Computed values

H-terminated Ge(110) (one H per surface Ge atom), etch step (*Ge)(*GeH)2Ge(OH) + H2O(g) + H2O(g) → (*GeH)2Ge(OH)2 + *GeH + H2O(g) (H2O breaking the Ge-Ge back bond, with a second H2O as the proton's relay), cell area 1.36 nm²
functional: r2SCAN+rVV10
Ge–O distance of the newly created bond at the product geometry: 1.79 Å
Ge–H distance of the newly created bond at the product geometry: 1.55 Å